DFT results

[WC] MgNi6Ti5 (C2/m), neutral Ti-site vacancy (VTi) (site 2 of 3), 24-atom cell, from the pure elements (remark: doubtful: it includes the strain energy of another functional's geometry): defect formation energy = 2.23 eV
[r2SCAN+SOC] ordered Mg0.25Zn0.75Se0.75Te0.25 (P3m1), neutral Mg self-interstitial (Mg_i), 32-atom cell, from the pure elements (remark: doubtful: it includes the strain energy of another functional's geometry): defect formation energy = 0.93 eV